Simulation summary

compound & space group & theory & result \\
\hline
In$_{3}$AgAs$_{2}$Te$_{2}$ & P-4m2, #115 & r2SCAN+rVV10 & 4d orbital population per Ag atom (occupied states) 9.9; band center ε_4d − E$_{F}$ of occupied Ag states -3.99 eV; 5s orbital population per In atom (occupied states) 1.1; band center ε_5s − E$_{F}$ of occupied In states -6.30 eV; 5p orbital population per In atom (occupied states) 1.7; 4s orbital population per As atom (occupied states) 1.5 \\
Zn$_{3}$Ni$_{4}$Cr & P4/mmm, #123 & DFT-r2SCAN & 3d orbital population per Cr atom (occupied states) 5.1; band center ε_3d − E$_{F}$ of occupied Cr states -2.15 eV; 3d orbital population per Ni atom (occupied states) 9.0; band center ε_3d − E$_{F}$ of occupied Ni states -1.81 eV; 3d orbital population per Zn atom (occupied states) 10; band center ε_3d − E$_{F}$ of occupied Zn states -7.42 eV \\
VSnSb & Fddd & DFT-r2SCAN & 3d orbital population per V atom (occupied states) 4.1; band center ε_3d − E$_{F}$ of occupied V states -1.83 eV; 5s orbital population per Sn atom (occupied states) 1.5; band center ε_5s − E$_{F}$ of occupied Sn states -7.41 eV; 5p orbital population per Sn atom (occupied states) 2.7; band center ε_5p − E$_{F}$ of occupied Sn states -3.52 eV \\
Mg$_{3}$Ca$_{4}$H$_{14}$ & P-62m, #189 & DFT-r2SCAN & 1s orbital population per H atom (occupied states) 1.7; centroid of the occupied H 1s PDOS (E$_{VBM}$ = 0) -2.19 eV \\